Na2LaInF8 [Pmmm] by r2SCAN => energy above hull 44 meV/atom, cohesive energy 4.70 eV/atom, density 4.63 g/cm³
Cu2Se [C2/m] by r2SCAN+rVV10 => mean interband ε2 from 800 to 2500 nm 5.3
Y<sub>2</sub>Ir<sub>3</sub>Si<sub>5</sub> [Ibam, orthorhombic] by r2SCAN => wavelength (dip in reflectance) 520 nm, reflectance (dip in reflectance) 37 %
Cs3F6Ru [C2/m, #12] by r2SCAN => site moments (Ru) 0.65 μB
Ge2VSe4 [R-3m] by r2SCAN+rVV10 => nearest neighbours (Ge–Se) 2.53 Å, nearest neighbours (V–Se) 2.56 Å
SrCa<sub>6</sub>La [C2/m, monoclinic] by r2SCAN => magnetic moment 0.00 μB per atom
BiFeSbO6 [P312] by r2SCAN+U => mean interband ε2 from 800 to 2500 nm 6.7
La<sub>2</sub>Pt<sub>8</sub>B [Amm2, orthorhombic] by r2SCAN => mean Bader charge (La) 1.76 e, mean Bader charge (Pt) -0.49 e, mean Bader charge (B) 0.43 e